Compound	Symmetry	Case	Functional	Result	experiment
NaNiP3O9	R3	-	r2SCAN+U	formation energy -2.3 eV per atom	-
MgIr5Ga4	P4/mmm	-	r²SCAN	reflectance (450 nm) 45 %; reflectance (550 nm) 46 %; reflectance (633 nm) 50 %; reflectance (650 nm) 51 %	-
SrAu2Sb	Cmcm	-	r²SCAN	reflectance (450 nm) 55 %; reflectance (550 nm) 49 %; reflectance (633 nm) 47 %; reflectance (650 nm) 47 %	-
Y5CuZn4	P4/mmm	-	r²SCAN	nearest neighbours (Y–Cu) 3.03 Å; nearest neighbours (Y–Zn) 3.07 Å	-
Y2VO5	C2/c	-	HSE06	sizes of the largest moments within atomic spheres (V) 0.71 μB	-
CaRuIrSi2	I-4m2	Mössbauer hyperfine parameters of 99Ru	r²SCAN	isomer shift against Ru metal (Ru) -0.36 mm/s; quadrupole coupling (Ru) 0.31 mm/s; field gradient Vzz (Ru) 3.99 ×10²¹ V/m²; field gradient's asymmetry (Ru) 0.00	-
Ac2Te2S	Cmc21	-	r2SCAN+rVV10	mean Bader charge (Ac) 1.98 e; mean Bader charge (Te) -1.30 e; mean Bader charge (S) -1.37 e	-
Rb2K3TeO6	C2/m	-	r²SCAN	electrons per atom (filled shells, Te 5p) 1.2; band centre from the Fermi level (filled shells, Te 5p) -4.44 eV; electrons per atom (filled shells, O 2p) 5.1; band centre from the Fermi level (filled shells, O 2p) -1.58 eV	-
alpha-CdSO4	Pmn21	-	r²SCAN	mean Bader charge (Cd) 1.49 e; mean Bader charge (S) 4.08 e; mean Bader charge (O) -1.39 e	-
Sc6Zn2ON	Fm-3m	-	r²SCAN	field gradient Vzz (Sc) -4.30 ×10²¹ V/m²; field gradient's asymmetry (Sc) 0.00; quadrupole coupling size (Sc) 22.9 MHz; highest NQR line (Sc) 4.90 MHz; field gradient Vzz (Zn) 0.00 ×10²¹ V/m²; field gradient Vzz (O) 0.00 ×10²¹ V/m²	-
Tl4SrCl6	R-3c	-	r2SCAN+rVV10	formation energy -1.6 eV per atom	-
SrMg2Si2	P21/m	-	r²SCAN	permittivity at 633 nm (ε1) 19; permittivity at 633 nm (ε2) 12	-
CH8BeF4LiNO	P21/c	-	r2SCAN+rVV10	hole mass (along b) 9.2 m_e	-
TlCoFeF6	P-1	-	r2SCAN+U	volume 16 Å³ per atom	-
CsH2PO4	P21	-	r2SCAN shifted to the HSE06 gap	refractive index at 589 nm (along b) 1.53; refractive index at 589 nm (perpendicular to the ab plane) 1.54; refractive index at 589 nm (along a) 1.55	CsH2PO4 (P21/m): refractive index = 1.524 (at 589 nm, greatest principal value, optical microscopy)
C12H9ClFNO3	P-1	-	r2SCAN+rVV10	hole mass (along a) 5.3 m_e	-